a-InGaZnO$_{4}$ functionalized with OH at 6.9 groups/nm², surface O atom (bonded to Zn and Ga, and to Si of the adsorbate; 0.5 Å below the adsorbate-free surface's top heavy atom) beside intact adsorbed Si(OEt)4, coverage 0.86 × 10¹⁴ cm⁻² by r2SCAN+rVV10 (remark: one small patch, and a learned potential made the glass; the surface is metastable, as it has a lower form; partly dissociated, with a bond stretched by over 18%; a bond of the surface opens) => d(O–Zn) 1.92 angstrom, d(O–Ga) 1.98 angstrom, substrate–adsorbate bond distance d(O–Si) 1.69 angstrom